DFT results

At the r2SCAN+rVV10 level, IrSbSe4 in #12 shows a mass density of 7.30 g/cm^3, a decomposition energy ΔEd (compound minus competing phases) of -20 meV atom⁻¹ and an atomization energy per atom of 3.89 eV per atom.